Simulation summary

1. amorphous InGaZnO4 of low density (4.75 g/cm³), O atom (bonded to 2 Ga and 1 Zn; 3.00 Å from the defect) at interstitial H (charge +1; as a hydroxyl; nearest metals Ga at 2.4 Å, In at 2.6 Å, Zn at 2.8 Å, Ga at 3.2 Å and Zn at 3.3 Å): LAK on r2SCAN geometries (remark: such values missed their lab check; a learned potential made the glass; the sign means little, as η is near 1) ¹⁷O quadrupolar coupling constant C_Q -4.58 MHz
2. wurtzite Al0.75Sc0.25N alloyed with Ca and Hf at 2.08% and 2.08% of the cation sites, respectively, stress-free, single Al34Sc12HfCaN48 special quasirandom structure, lowest-barrier path found without constraints for polarization reversal in 48 formula units: HSE06 on r2SCAN+rVV10 geometries theoretical bandgap (at the transition state) 4.27 eV
3. thermal ALD cycle MoI4 → purge → SiHCl3 → purge → H2 → purge for Mo3Si on the Si-terminated (110) surface of Mo3Si, doses: 10 Pa for 2 s then 100 Pa for 10 s then 100 Pa for 10 s, with 5 s purges: a mean-field microkinetic model on optB88-vdW//rev-vdW-DF2 (worse than guessing on published processes) (remark: this model missed its lab check; growth from the precursor alone may be false; a dose's limit may be the assumed depth at some temperatures) low-temperature edge of the ALD window for temperatures scanned from 50 to 400 °C 100 °C, maximum ALD window temperature in a 50–400 °C scan 150 °C
4. clean Mo(110) surface, O atom (in OH; bonded to H, and to 3 Mo of the surface; one of 2 alike) of reacted H2O2 (split into 2 × OH (on Mo)), adsorption density 0.89 nm⁻²: PBEsol ΔSCF on r2SCAN+rVV10 geometries (remark: other products may be lower) Fermi-referenced O 1s XPS binding energy calibrated to a single measured peak 532.50 eV